First-principles data

double perovskite Cs2NaBiF6 / r2SCAN shifted to the HSE06 gap + SOC / long-wavelength refractive index 1.61 / electronic contribution to the dielectric constant 2.59 / index of refraction at 589 nm 1.63 / Abbe value 40 / lowest photon energy with direct absorption coefficient α_dir ≥ 1 μm⁻¹ 5.56 eV / computed E_onset − E_g 0.34 eV
PdPt6Zn5 [Immm] / DFT-r2SCAN / reflectance at 450 nm 55 % / reflectance at 550 nm 60 % / reflectance at 633 nm 59 % / reflectance at 650 nm 59 %
Fe2V3P6O24Te [P1] / r2SCAN+U / Fe spin moment magnitude (with SOC) 3.52 Bohr magnetons
ZrRu2RhB [P4/mmm] / DFT-r2SCAN / average QTAIM atomic volume of Zr 12.7 Å^3 / average QTAIM atomic volume of Ru 16.7 Å^3 / average QTAIM atomic volume of Rh 16.7 Å^3 / average QTAIM atomic volume of B 6.2 Å^3
LaMgNiCd [Cmc21] / DFT-r2SCAN / ε″ (interband, 0.5 eV) 42 / ε″ (interband, 0.75 eV) 36 / ε″ (interband, 1 eV) 27 / ε″ (interband, 1.25 eV) 25 / ε″ (interband, 1.5 eV) 20 / ε″ (interband, 2 eV) 27
SnP [I4mm] / DFT-r2SCAN / N(E_F) 0.24 per eV per atom
RbCeCl4 [Pnma] / r2SCAN+U / width of the fully spin-polarized energy window below the VBM 1.16 eV / absolute difference between majority- and minority-spin CBM energies 0.88 eV
Ca3Au2Sb [P-3m1] / DFT-r2SCAN / volume-specific absorption cross-section σ_abs/V of a small sphere in H₂O (400–700 nm) 22 μm²/μm³ / volume-specific absorption cross-section σ_abs/V of a small sphere in H₂O (700–1350 nm) 5.2 μm²/μm³
CaAu2GaAl [P4/nmm] / DFT-r2SCAN / ε″ (interband, 0.5 eV) 90 / ε″ (interband, 0.75 eV) 70 / ε″ (interband, 1 eV) 48 / ε″ (interband, 1.25 eV) 30 / ε″ (interband, 1.5 eV) 22 / ε″ (interband, 2 eV) 14
Nb2W2Mo3 [C2/m] / DFT-r2SCAN / bulk modulus B_0 256 GPa
VCrB4 [I-4m2] / DFT-r2SCAN / V 3d partial density of states at the Fermi level per eV per V atom 0.85 / Cr 3d partial density of states at the Fermi level per eV per Cr atom 0.70 / B 2p partial density of states at the Fermi level per eV per B atom 0.076
CaMgPd2Ge2 [P-3m1] / DFT-r2SCAN / n(Pd 4d) per atom summed over filled states 9.4 / DOS-weighted average of E − E_F over occupied Pd 4d states -3.61 eV / n(Ge 4s) per atom summed over filled states 1.6 / DOS-weighted average of E − E_F over occupied Ge 4s states -8.78 eV / n(Ge 4p) per atom summed over filled states 3.4 / DOS-weighted average of E − E_F over occupied Ge 4p states -2.96 eV